DFT results

optB88-vdW run on F2 Mn1 O6 S2 [P3̄], neutral Mn-on-S antisite (Mn_S), 33-atom cell (remark: doubtful: the run may have ended in a false, metastable or unconverged electronic or spin state) finished: net spin magnetization integrated over the cell = 12.01 μB, largest on-site spin moment = 4.119 μB
r2SCAN run on Ga1 Ir1 Mg1 Ni1 [F4̄3m], Ca at the Mg position (Ca_Mg), 12.5% Ca finished: lattice constant a = 6.028 angstrom, average of the 8 shortest interatomic distances from the doping site = 2.701 angstrom, lattice volume change on a per-atom basis = 2.045 %
rVV10 run on Br1 Fe1 O1 [P2/c] finished: lattice constant a = 3.518 angstrom, lattice constant b = 8.304 angstrom, cell parameter along the c axis = 5.050 angstrom
HSE06 run on Ag1 Al7 Pt5 Ru2 [Cm] finished: electronic density of states near the Fermi level (within about 0.4 eV) = 0.409 states/eV per atom